Simulation summary

formula & case & functional & remark & result \\
\hline
AlN (10-10) surface, no adsorbates & etch step *AlCl2 + Cl2(g) → *AlCl2-Cl + Cl (on 1 Al and 1 N), where Cl is shared with Al (Cl2 splitting its Cl-Cl bond; once the site has reacted with 2 Cl2), periodic surface cell, 0.93 nm² in area & r²SCAN+rVV10 & not checked against measurements; a barrierless path may exist; a higher saddle may lie on the way; a lower path may exist; other bonds change too; the product is barely a minimum; the product isn't quite the equation's; the saddle covers only a later part of the step; the saddle covers only part of the step & reverse barrier 0.00 eV \\
Si DB backed by three O atoms near the Si(001)/SiO2 interface & 3.1 Å into the amorphous SiO2 from interface 1, total charge 0, reaction: Si-Cl + H2O → Si-OH + HCl & r2SCAN meta-GGA & one path at one site in one model; the top is that of the reactants' approach, before the bond breaks; the products have a lower arrangement; not checked against measurements & reverse barrier 0.91 eV \\
β-Si3N4(0001) with 6.0 OH and 6.0 NH per nm² & etch step (*N)2(*NH)Si(OH) + HF(g) → (*N)2SiF(OH)···*NH2 (HF adding across the Si-N back bond (to *NH)), 1.50 nm² cell & HSE06-D3(BJ)//r²SCAN+rVV10 with a CCSD(T) cluster correction & r2SCAN+rVV10 missed its lab check on barriers; the surface is metastable, as it has a lower form & reverse barrier 0.25 eV \\
α-quartz SiO2(0001) with 9.7 Q2 silanols (OH groups) per nm² & etch step (*O)2Si(OH)2 + HF(g) + NH3(g) → (*O)2SiF(OH) + H2O(g) + NH3(g) (HF replacing OH, with NH3 as the proton's relay), periodic surface cell, 1.44 nm² in area & rev-vdW-DF2//r²SCAN+rVV10 & r2SCAN+rVV10 missed its lab check on barriers; a barrierless path may exist; a higher saddle may lie on the way; the saddle covers only a later part of the step; the saddle covers only part of the step; the saddle may be that of another motion & reverse barrier (from the adsorbed products) 0.24 eV \\
Si(111), with one OH on each top Si atom & reaction O-H* + HfCl4 → O-HfCl3* + HCl (first ligand exchange), slab model with a 1.15 nm² lateral cell & ωB97M-V//r²SCAN+rVV10 & r2SCAN+rVV10 missed its lab check on barriers & reverse barrier (largest rise from a minimum to a saddle) 0.30 eV \\
SiO2/Si0.75Ge0.25(001) strained to Si & Si dangling bond (backed by two Si and one Ge, a model of the Pb1 centre) near the interface, 1.0 Å into the Si0.75Ge0.25 from interface 1, total charge +1, reaction: Si-F → bare Si + F in a nearby bond & r2SCAN meta-GGA & one path at one site in one model; the bonds that change differ from those named; the products have a lower arrangement; not checked against measurements & reverse barrier 0.08 eV \\
V_O near the orthorhombic Hf0.5Zr0.5O2(100)/amorphous SiO2 interface & 1.8 Å into the amorphous SiO2 from interface 1, total charge 0, reaction: Si-Si + HF → Si-F + H-Si & r2SCAN meta-GGA & one path at one site in one model; an end point may not be fully relaxed; may include a change elsewhere in the stack; the path dips below its end; the products have a lower arrangement; not checked against measurements & reverse barrier 1.71 eV; reaction energy (final less initial state) -0.08 eV \\
Ge(100)-(2×1), with one OH and one H on each dimer, and every OH on the same side of the row & etch step (*Ge)2(*GeH)Ge(OH) + HBr(g) → (*Ge)2(*GeH)GeBr + H2O(g) (HBr replacing OH), at the Ge that starts bonded to O at 1.80, Ge at 2.44, Ge at 2.45 and Ge at 2.52 Å, whose 1.80 Å bond breaks, 1.28 nm² cell & RPBE//r²SCAN+rVV10 & r2SCAN+rVV10 missed its lab check on barriers; a higher saddle may lie on the way; the saddle covers only a later part of the step; the saddle covers only part of the step & reverse barrier (from the adsorbed products) 0.58 eV \\
clean anatase TiO2 (001) slab & etch step COF2(g) → COF (on 1 O and 1 Ti) + F (on 1 Ti) (COF2 breaking its C-F bond), periodic surface cell, 1.28 nm² in area & HSE06-D3(BJ)//r²SCAN+rVV10 & not checked against measurements; a barrierless path may exist; a higher saddle may lie on the way; the path starts from an adduct; the saddle covers only a later part of the step; the saddle covers only part of the step; the surface is metastable, as it has a lower form & reverse barrier 1.03 eV \\
clean tungsten (110) surface & reaction NMe2* + H* → HNMe2 (ligand's removal by adsorbed hydrogen; following HNMe2 → NMe2* + H*), slab model with a 1.13 nm² lateral cell & RPBE//r²SCAN+rVV10 & not checked against measurements; its electronic state is in doubt & reverse barrier (from the adsorbed products) 0.89 eV \\
a regular Ge-Ge bond near the interface of GeO2 on Ge(001) (model 2) & 0.0 Å into the Ge from interface 1, total charge 0, reaction: Ge-Ge + HF → Ge-F + H-Ge & HSE06 hybrid DFT & one path at one site in one model; may include a change elsewhere in the stack; the products have a lower arrangement; not checked against measurements & reverse barrier 1.19 eV; reaction energy (final less initial state) 0.76 eV \\
amorphous HfO2 with 6.7 OH per nm² & reaction O-H* + TaCl5 → O-TaCl4* + HCl (first ligand exchange), 1.19 nm² cell & RPBE//r²SCAN+rVV10 & r2SCAN+rVV10 missed its lab check on barriers; a higher saddle may lie on the way; one patch of a glass that a learned potential made; the saddle covers only a later part of the step; the saddle covers only part of the step; the saddle may be that of another motion & reverse barrier (largest rise from a minimum to a saddle) 0.45 eV \\